Computed values

When V_O with NH added, near the amorphous HfO₂/amorphous In₂O₃ interface (2.4 Å into the amorphous In2O3 from interface 1) is calculated with hybrid DFT (HSE06) (remark: one site in one model; the passivant doesn't stay bonded at the defect), the total spin magnetisation in charge state +1 is 1 μB and the maximum on-site spin moment from Hirshfeld partitioning, on N, charge state +1 is 0.71 μB.